First-principles data

PBEsol ΔSCF on r2SCAN+rVV10 geometries run on clean (110) surface of RuAl, surface Ru atom (bonded to 6 Al and 4 Ru, and to N of the adsorbate; 0.2 Å above the adsorbate-free surface's top heavy atom; one of 2 alike) beside intact adsorbed NH2, adsorbed at a surface density of 1.00 × 10¹⁴ per cm² (remark: its lab check passed, but had no case like this) finished: XPS chemical shift of Ru 3d5/2 from the substrate component = 0.35 eV